DFT results

rev-vdW-DF2 gives CCOH(ads) → CCO(ads) + H(ads) on the Cu(111) surface a O-H distance in the transition state (breaking bond) of 1.32 Å, a magnitude of the transition state's imaginary frequency (rigid slab) of 1439 cm-1, a net Bader charge on the adsorbate in the transition state of -0.64 e and a zero-point correction to the forward barrier of -0.20 eV.
rev-vdW-DF2 gives CHOH(ads) → HCO(ads) + H(ads) on the Ir(211) surface a O-H distance in the transition state (breaking bond) of 1.43 Å, a magnitude of the transition state's imaginary frequency (rigid slab) of 940 cm-1, a net Bader charge on the adsorbate in the transition state of -0.01 e and a zero-point correction to the forward barrier of -0.18 eV.
rev-vdW-DF2 gives CH3COH(ads) → CH3CO(ads) + H(ads) on the Rh(111) surface a O-H distance in the transition state (breaking bond) of 1.40 Å, a magnitude of the transition state's imaginary frequency (rigid slab) of 1189 cm-1, a net Bader charge on the adsorbate in the transition state of 0.00 e and a zero-point correction to the forward barrier of -0.21 eV.
rev-vdW-DF2 gives H–O bond scission of OH* to H* + O* over Mo(111) a O-H distance in the transition state (breaking bond) of 1.35 Å, a magnitude of the transition state's imaginary frequency (rigid slab) of 1430 cm-1, a net Bader charge on the adsorbate in the transition state of -1.02 e and a zero-point correction to the forward barrier of -0.19 eV.
rev-vdW-DF2 predicts that the reaction CH3OH* → CH3O* + H* on Ru(10-15) has a O-H distance in the transition state (breaking bond) of 1.34 Å, a magnitude of the transition state's imaginary frequency (rigid slab) of 1280 cm-1, a net Bader charge on the adsorbate in the transition state of -0.30 e and a zero-point correction to the forward barrier of -0.22 eV.
rev-vdW-DF2 gives the surface reaction H2O(ads) + Cl(ads) → HCl(ads) + OH(ads) on Mo/N-terminated β-Mo2N(001) a O-H distance in the transition state (breaking bond) of 3.76 Å, a H-Cl distance in the transition state (forming bond) of 1.31 Å, a magnitude of the transition state's imaginary frequency (rigid slab) of 158 cm-1, a net Bader charge on the adsorbate in the transition state of -0.55 e and a zero-point correction to the forward barrier of -0.13 eV.
rev-vdW-DF2 predicts that the reaction CH3CH2OH* + F* → CH3CH2O* + HF* on W(110) has a O-H distance in the transition state (breaking bond) of 2.40 Å, a H-F distance in the transition state (forming bond) of 0.97 Å, a magnitude of the transition state's imaginary frequency (rigid slab) of 187 cm-1, a net Bader charge on the adsorbate in the transition state of -0.70 e and a zero-point correction to the forward barrier of -0.09 eV.
rev-vdW-DF2 predicts that the H2O(a) + O(a) → 2 OH(a) step on the TiN(100) slab with both N and Ti in the terminating layer has a O-H distance in the transition state (breaking bond) of 1.20 Å, a H-O distance in the transition state (forming bond) of 1.26 Å, a magnitude of the transition state's imaginary frequency (rigid slab) of 641 cm-1 and a net Bader charge on the adsorbate in the transition state of -1.07 e.
rev-vdW-DF2 predicts that the reaction Mo(OH)Cl4* → MoOCl4* + H* on Si-terminated tetragonal MoSi2(112) has a O-H distance in the transition state (breaking bond) of 1.21 Å, a magnitude of the transition state's imaginary frequency (rigid slab) of 1051 cm-1, a net Bader charge on the adsorbate in the transition state of -1.46 e and a zero-point correction to the forward barrier of -0.18 eV.
rev-vdW-DF2 predicts that the reaction Hacac* → acac* + H* on Al/Sc-terminated Al3Sc(111) (Hacac: acetylacetone (enol), acac: acetylacetonate) has a O-H distance in the transition state (breaking bond) of 1.30 Å, a magnitude of the transition state's imaginary frequency (rigid slab) of 1363 cm-1, a net Bader charge on the adsorbate in the transition state of -2.28 e and a zero-point correction to the forward barrier of -0.18 eV.
rev-vdW-DF2 gives the reaction H2O* + O* → 2 OH* on Si-terminated C54-TiSi2(111) a O-H distance in the transition state (breaking bond) of 1.15 Å, a H-O distance in the transition state (forming bond) of 1.29 Å, a magnitude of the transition state's imaginary frequency (rigid slab) of 408 cm-1, a net Bader charge on the adsorbate in the transition state of -1.56 e and a zero-point correction to the forward barrier of -0.08 eV.
rev-vdW-DF2 gives the reaction Hacac* → acac* + H* on Al/Co-terminated CoAl(110) (Hacac: acetylacetone (enol), acac: acetylacetonate) a O-H distance in the transition state (breaking bond) of 1.25 Å, a magnitude of the transition state's imaginary frequency (rigid slab) of 1230 cm-1, a net Bader charge on the adsorbate in the transition state of -1.63 e and a zero-point correction to the forward barrier of -0.17 eV.
rev-vdW-DF2 gives H2O* → OH* + H* on the Si-terminated CoSi2(111) surface a O-H distance in the transition state (breaking bond) of 1.28 Å, a magnitude of the transition state's imaginary frequency (rigid slab) of 1228 cm-1, a net Bader charge on the adsorbate in the transition state of -0.40 e and a zero-point correction to the forward barrier of -0.18 eV.
rev-vdW-DF2 gives the decomposition of chemisorbed or physisorbed CH3OH to surface-bound CH3O and H on Ni/Si-terminated NiSi(111) a O-H distance in the transition state (breaking bond) of 1.26 Å, a magnitude of the transition state's imaginary frequency (rigid slab) of 1319 cm-1, a net Bader charge on the adsorbate in the transition state of -0.44 e and a zero-point correction to the forward barrier of -0.17 eV.
rev-vdW-DF2 predicts that CH3CHOH(ads) → CH3CHO(ads) + H(ads) on the Co(0001) surface has a O-H distance in the transition state (breaking bond) of 1.35 Å, a magnitude of the transition state's imaginary frequency (rigid slab) of 1292 cm-1, a net Bader charge on the adsorbate in the transition state of -0.43 e and a zero-point correction to the forward barrier of -0.24 eV.
rev-vdW-DF2 gives splitting of chemisorbed CHOH into adsorbed HCO and a hydrogen adatom on Al-terminated θ-CuAl2(001) a O-H distance in the transition state (breaking bond) of 1.36 Å, a magnitude of the transition state's imaginary frequency (rigid slab) of 1166 cm-1, a net Bader charge on the adsorbate in the transition state of -1.92 e and a zero-point correction to the forward barrier of -0.18 eV.
rev-vdW-DF2 gives the reaction Hdmap* → dmap* + H* on Ni(111) (Hdmap: 1-dimethylamino-2-propanol, dmap: 1-dimethylamino-2-propoxide) a O-H distance in the transition state (breaking bond) of 1.43 Å, a magnitude of the transition state's imaginary frequency (rigid slab) of 1039 cm-1, a net Bader charge on the adsorbate in the transition state of -0.30 e and a zero-point correction to the forward barrier of -0.20 eV.